Calculated properties

Sr$_4$MnPdO$_6$ (C2/m)
functional: GGA-PBEsol
remark: doubtful: the cell and its end members may not have kept one structure
formation energy referenced to the Immm phases of Sr$_2$MnO$_3$ and Sr$_2$PdO$_3$: -18.13 meV per atom